Crystal & Space group & Theory & Unit-cell parameter a [Å] & c [Å] & Theoretical density [g/cm3] & Average distance from each atom to its closest neighbor [Å] \\
\hline
Fe2CoPd & P4/mmm & GGA-PBE & 2.749 & 6.762 & 9.003 & 2.522 \\